MgCrO$_{4}$ in C2/m, #12, electrons as charge carriers by r2SCAN+SOC (remark: The electrons are so heavy that they may hop rather than move in bands, which the calculation assumes) => thermopower at 600 K for a doping level of 1e+18 cm⁻³ -797 μV K⁻¹, thermopower at 600 K for a doping level of 1e+19 cm⁻³ -599 μV K⁻¹, thermopower at 600 K for a doping level of 1e+20 cm⁻³ -400 μV K⁻¹, thermopower at 600 K for a doping level of 1e+21 cm⁻³ -202 μV K⁻¹
chalcopyrite ZnGeP$_{2}$ in I-42d, #122 by r²SCAN => maximum polar-mode LO frequency ω$_{LO}$ 401 cm^-1
Li$_{5}$TaO$_{5}$ in C2/c, #15 by r²SCAN => gravimetric heat capacity at constant volume (298 K) 0.679 kJ/(kg K)
La$_{2}$TiVO$_{6}$ in P2$_{1}$/c, #14 by r2SCAN+U and HSE06 => static dielectric constant 28.6